{"formula": "rhombohedral NiB₂VO₆", "sg": "R3̄", "case": "Au on the Ni site (Au_Ni), 1-in-4 replacement", "xc": "PBEsol", "remark": "not the ground state", "unit-cell edge length a [Å]": 4.626, "lattice constant c [Å]": 14.35, "average nearest-neighbor distance at the 6-coordinate dopant site [Å]": 2.254, "relative change in volume per atom [%]": 3.842}
{"formula": "(010) triclinic ordered In₀.₅Al₀.₅Se surface", "sg": "P1̄", "case": "t_film = 15.1 Å", "xc": "r2SCAN", "remark": "doubtful: it includes the strain energy of another functional's geometry", "surface energy per unit area [J m⁻²]": 0.15}
{"formula": "monoclinic In₂Cu₂Sb", "sg": "C2/m", "xc": "PBEsol", "min. optical phonon freq. at Γ (imag. as negative) [1/cm]": 56.98}
{"formula": "monoclinic Cu₂Ag₃La₂", "sg": "C2/m", "xc": "r2SCAN", "unit-cell edge length a [Å]": 10.21, "lattice constant b [Å]": 4.254, "lattice constant c [Å]": 6.978}